First-principles data

Within PBE+D3(BJ), a Sc(Ti) center in hexagonal TiMoS2Se2 (P-6m2) (1 of 4 replaced) is found to have a lattice constant a of 3.331 Å, a lattice constant c of 11.92 Å, a mean distance from the doped site to its 6 nearest neighbours of 2.514 Å and a change in volume per atom of 1.285 %.
Within DFT-LDA, a S(N) center (next to 3 Mo and 3 Ti) in trigonal TiMo3N4 (P-3m1) (x_S = 6.25%) is found to have a lattice constant a of 2.844 Å, a lattice constant c of 11.25 Å, a mean distance from the doped site to its 6 nearest neighbours of 2.268 Å and a change in volume per atom of 2.771 %.
Within DFT (PBEsol), orthorhombic TaNb2CN2 (Imm2) (ε_biaxial = +1.5%, strain plane (001) in the ordered-cell basis) is found to have a lattice constant a of 3.148 Å, a lattice constant b of 4.445 Å and a lattice constant c of 9.339 Å.
Within r2SCAN meta-GGA, a Co(Si) center (next to 1 Si and 3 Sn) in trigonal Si3CSn2 (P3m1) (1 of 12 replaced) is found to have a lattice constant a of 3.788 Å, a lattice constant c of 9.836 Å, a mean distance from the doped site to its 4 nearest neighbours of 2.368 Å and a change in volume per atom of -2.673 %.
trigonal TiSn2Se6 (P-3m1) was studied in PBE+D3(BJ), where its lattice constant a equals 3.743 Å and its lattice constant c equals 17.88 Å.
Within DFT (PBEsol), TaNbC2 (R-3m) is found to have a lattice constant a of 3.142 Å and a lattice constant c of 15.41 Å.
A C(N) center (site 1 of 2) in monoclinic Ti2N2O (Cc) (x_C = 25%) was studied in r2SCAN meta-GGA, where its lattice constant a equals 8.750 Å, its lattice constant b equals 5.241 Å, its lattice constant c equals 5.683 Å, its mean distance from the doped site to its 4 nearest neighbours equals 2.144 Å and its change in volume per atom equals 2.662 %.
Within DFT (PBE), a Ge(Al) center (site 2 of 3) in monoclinic ordered Ga0.5Al1.5BP3 (Cm) (1 of 9 replaced) is found to have a lattice constant a of 13.67 Å, a lattice constant b of 3.643 Å, a lattice constant c of 8.715 Å, a mean distance from the doped site to its 4 nearest neighbours of 2.338 Å and a change in volume per atom of -0.081 %.
A Cs(Sr) center in body-centered cubic Sr (x_Cs = 3.12%) was studied in DFT (PBEsol), where its lattice constant a equals 4.693 Å, its mean distance from the doped site to its 8 nearest neighbours equals 4.129 Å and its change in volume per atom equals 1.066 %.
In4AsSb3 (P-4m2) was studied in DFT (PBE), where its lattice constant a equals 4.630 Å and its lattice constant c equals 12.98 Å.
Within DFT (PBE), trigonal Cd3Zn3S4Se2 (P3m1) is found to have a lattice constant a of 4.081 Å and a lattice constant c of 20.14 Å.
A Si(Mg) center in hcp Mg (x_Si = 2.78%) was studied in DFT (PBEsol), where its lattice constant a equals 3.166 Å, its lattice constant c equals 5.097 Å, its mean distance from the doped site to its 12 nearest neighbours equals 3.099 Å and its change in volume per atom equals -1.614 %.
delta3-MoN was studied in DFT (PBE), where its lattice constant a equals 5.739 Å and its lattice constant c equals 5.666 Å. As measured, it has a = 5.725, c = 5.608 Å (hexagonal, N superlattice).
Within DFT (PBEsol), cubic Hf4Co7Ge6 (Im-3m) is found to have a lattice constant a of 7.739 Å.
Within DFT (PBE), tetragonal Cu3AgBr4 (P-42m) (ε_biaxial = -2%, strain plane (001) in the ordered-cell basis) is found to have a lattice constant a of 5.768 Å and a lattice constant c of 6.022 Å.
Within DFT (PBEsol), a Ga(Zn) center (site 3 of 4) in monoclinic ordered Mg0.5Zn0.5O (P2) (x_Ga = 12.5%) is found to have a lattice constant a of 5.230 Å, a lattice constant b of 6.021 Å, a lattice constant c of 5.242 Å, a mean distance from the doped site to its 6 nearest neighbours of 2.058 Å and a change in volume per atom of 1.658 %.
Within DFT (PBEsol), an In(Cd) center in trigonal ordered Cd0.5Mg0.5S (P3m1) (1 of 9 replaced) is found to have a lattice constant a of 4.094 Å, a lattice constant c of 6.593 Å, a mean distance from the doped site to its 4 nearest neighbours of 2.564 Å and a change in volume per atom of 1.091 %.
Within DFT (PBE), trigonal ordered Cd0.5Zn0.5Te (P3m1) is found to have a lattice constant a of 4.509 Å and a lattice constant c of 7.458 Å.
rhombohedral IrCo3Si4 (R3) was studied in DFT (PBEsol), where its lattice constant a equals 6.339 Å and its lattice constant c equals 7.788 Å.
Within DFT (PBE), monoclinic In3Ga4As7 (Cm) is found to have a lattice constant a of 7.279 Å, a lattice constant b of 4.203 Å and a lattice constant c of 24.18 Å.
monoclinic ordered Ge0.4Si0.6 (Cm) was studied in r2SCAN meta-GGA, where its lattice constant a equals 12.96 Å, its lattice constant b equals 3.907 Å and its lattice constant c equals 9.563 Å.
Ti8C5 (R-3m) was studied in DFT (PBEsol), where its lattice constant a equals 6.075 Å and its lattice constant c equals 14.73 Å. When Ti8C5 (R-3m) is measured, a = 6.115, c = 14.9 Å (trigonal ordered).
Mo3Ag (P2/m) was studied in r2SCAN meta-GGA, where its lattice constant a equals 2.657 Å, its lattice constant b equals 4.478 Å and its lattice constant c equals 5.506 Å.
An As(S) center (site 5 of 5) in trigonal Cd6S5Se (P3m1) (x_As = 20%) was studied in DFT (PBEsol), where its lattice constant a equals 4.129 Å, its lattice constant c equals 20.95 Å, its mean distance from the doped site to its 4 nearest neighbours equals 2.643 Å and its change in volume per atom equals 1.577 %.